First-principles data

PBEsol gives the P21/c monoclinic phase of Hf₀.₅Zr₀.₅O₂ with Be dopants at 3.12% of cation sites and charge-neutralizing O vacancies at 1.56% of sites (in-plane cell vectors of the polar phase's (111) plane scaled by +2% biaxial strain, own orientation of lowest energy, one special quasi-random Zr₁₆Hf₁₅BeO₆₃ cell) (remark: not checked against measurements) a one third of the trace of the static dielectric tensor at fixed strain of 20.5, a static εzz at fixed strain, z along the film normal, the long axis at about 55° and the twofold axis at about 55° to z, and z within the obtuse angle of 20.7, a mean electronic dielectric constant of 5.21, a lowest principal static dielectric constant at constant strain of 17.7, an intermediate principal component of the static permittivity tensor (clamped) of 21.4 and a largest eigenvalue of the static dielectric tensor at fixed strain of 22.5.
PBEsol on HSE06 geometries predicts that Li at the Zn position adjacent to Si at the Ga position in InGaZnO₄ (space group No. 10) (Ga and Zn ordered in rows, charge +1, spin 1/2, about C1 symmetry, nucleus: Li with 4 O at 1.92 to 2.11 Å, part of the defect, 2.02 Å from the atom with the most spin) has an isotropic hyperfine constant a(⁷Li) of -1.96 MHz, an axial component b of the ⁷Li hyperfine tensor (A∥ = A_iso + 2b) of 1.59 MHz, a ⁷Li quadrupole coupling constant (QCC) of 0.10 MHz and a Voronoi spin population of the atom of -0.004 electrons.
r²SCAN predicts that Ca at the Si position in 4H-SiC (ground-state configuration in each charge state) (remark: not checked against measurements) has a lowest of the three principal elastic dipole components, charge -2, Fermi level pinned to the VBM (positive = lattice dilation) of 20.7 eV, an elastic dipole tensor, middle principal component, q = -2, EF at VBM, positive if the defect expands the lattice of 20.7 eV and an elastic dipole tensor, max. principal value (q = -2, EF at VBM, > 0 for expansion) of 22.2 eV.
LAK gives La₄B₄Cl₅ (space group No. 12) (structure optimized with r2SCAN, axes chosen so that a > c > b) a ⟨vF⟩ of 7.57 ×10⁵ m/s.
RPBE on rescaled PBEsol geometries gives the close-packed B-type step (triangular microfacet) on the (111) surface of Ag (space group No. 225) (non-reconstructed (775) vicinal slab, 1 ML step height, 15.7 Å terrace width) (remark: the same calculation in r2SCAN+rVV10 missed its lab check) an energy to form one repeat length of step edge of 151 meV and a formation energy per unit length of step edge of 50.7 meV/Å.
rev-vdW-DF2 predicts that a single W_Si defect 2.7 Å beneath the Si-terminated IrSi(011) surface (indices refer to a cell with b < a < c) (remark: a whole plane shifted sideways, so it may depend on the slab's size) has a height of the tungsten atom over the uppermost atoms of the pristine surface of -2.41 Å, a W displacement from the ideal lattice site of 0.26 Å, a W–Ir nearest-neighbour distance of 2.42 Å, a W–Si nearest-neighbour distance of 2.90 Å, a Bader net atomic charge Q(W) of 1.24 e and a Δr_max (host atoms) of 0.47 Å.
CCSD(T)//ωB97X-D3(BJ) predicts that dissociative electron attachment to gas-phase Rh(CO)(PH₃) producing Rh(CO)⁻ and PH₃ (remark: not checked against measurements) has a thermochemical threshold Eth(0 K) of 0.00 eV.
LC-ωPBE-D3(BJ)/SMD//B3LYP-D4 predicts that the NH₃-assisted hydrolysis of the Si–Si bond in the silicon cluster model Si(SiH₃)(OH)₂-SiH₃ in aqueous solution (microsolvated by 3 extra waters, 1 mol/L etchant, associative route) (remark: this method missed its lab check; in ωB97M-V/SMD it lies below a neighboring minimum, so is no barrier from that side) has a ΔG‡ measured from the separated reactants at 25 °C (TS2: Si–Si scission and H transfer) of 52.5 kJ mol⁻¹.